Simulation summary

HNiOCl in R3m, (010) face, 6.5 Å slab / HSE06 / magnetic moment per atom 0.50 μ_B/atom
dimanganese boride in Fddd, (010) face, 5.3 Å slab / LDA (remark: doubtful) / magnetic moment per atom 0.93 μ_B/atom
Mn2VS4 in C2/m, (001) face, 15.6 Å slab / PBEsol / magnetic moment per atom 0.76 μ_B/atom
VCrPt6 in P4/mmm / HSE06 / magnetic moment per atom 0.53 μ_B/atom
CoNi in P-6m2, (11-20) surface, 7.3 Å film / PBEsol / magnetic moment per atom 1.24 μ_B/atom
FeIr2Pd in R3m / HSE06 / magnetic moment per atom 0.77 μ_B/atom
TiMnIrZn in F-43m, (110) face, 4.2 Å slab / PBEsol+SOC (remark: doubtful) / magnetic moment per atom 0.75 μ_B/atom
TiTa2Te4 in C2/m / PBEsol+SOC / magnetic moment per atom 0.13 μ_B/atom
Pt4Ni in I4/m, (110) face, 8.6 Å slab / BEEF-vdW / magnetic moment per atom 0.32 μ_B/atom
Cs2KNiF6 in Fm-3m / PBEsol / magnetic moment per atom 0.10 μ_B/atom
Co3Ni in R-3m / r²SCAN / magnetic moment per atom 1.55 μ_B/atom
NiCu3Al in R3m, (11-20) face, 9.1 Å slab / PBEsol / magnetic moment per atom 0.04 μ_B/atom
La3FeAu in C2/m, (010) face, 5.7 Å slab / PBEsol / magnetic moment per atom 0.00 μ_B/atom
Co2Si3 in P-3m1, (0001) face, 13.9 Å slab / PBEsol+SOC / magnetic moment per atom 0.08 μ_B/atom
HfCoNiGa in F-43m, (110) face, 8.5 Å slab / HSE06 / magnetic moment per atom 0.35 μ_B/atom
Sn2NiF6 in P-3, two-dimensional crystal, layer count 2 / r²SCAN / magnetic moment per atom 0.22 μ_B/atom
Rb2Cu2Mn2Te3S in C2 / HLE17 (remark: not the ground state) / magnetic moment per atom 1.00 μ_B/atom
BaFeSi3 in I4mm, (100) face, 12.7 Å slab / PBEsol (remark: doubtful) / magnetic moment per atom 0.11 μ_B/atom
MnFe3Co in Cm, (010) face, 3.9 Å slab / r²SCAN / magnetic moment per atom 2.91 μ_B/atom
LiAg3Ru2O6 in C2/m, (010) face, 4.4 Å slab / HSE12 / magnetic moment per atom 0.17 μ_B/atom
BaVNiAsP in C222_1 / optB88-vdW / magnetic moment per atom 0.20 μ_B/atom
Co3AuSn2, (10-10) slab, roughly 11 angstroms thick, using the ordered phase's crystallographic axes / vdW-DF-cx / magnetic moment per atom 0.40 μ_B/atom
Ti3Cr5 in Im-3m / PBEsol+SOC (remark: doubtful) / magnetic moment per atom 0.28 μ_B/atom
FeCoNi2 in Pm / r2SCAN+rVV10 / magnetic moment per atom 1.51 μ_B/atom
potassium hexafluororhodate(IV) in P-3m1 / r²SCAN / magnetic moment per atom 0.11 μ_B/atom
Fe3Ga2 in R-3m, (10-11) surface, 12.5 Å film / r²SCAN / magnetic moment per atom 1.42 μ_B/atom
VRuIrGa in F-43m / PBEsol / magnetic moment per atom 0.24 μ_B/atom
rock-salt chromium mononitride in Fm-3m, (001) face, 18.2 Å slab / r2SCAN+rVV10 (remark: not the ground state) / magnetic moment per atom 1.47 μ_B/atom
Sr2IrNiO6 in I4/m, (100) face, 8.2 Å slab / HSE06 / magnetic moment per atom 0.37 μ_B/atom
Fe2Co2PtNi in P-3m1, (10-10) face, 14.0 Å slab / PBEsol / magnetic moment per atom 1.65 μ_B/atom
Mn2AuC in R-3m, (11-20) face, 5.8 Å slab / WC / magnetic moment per atom 1.27 μ_B/atom
Li2ReI6 in P-31m / HSE06 (remark: not the ground state) / magnetic moment per atom 0.33 μ_B/atom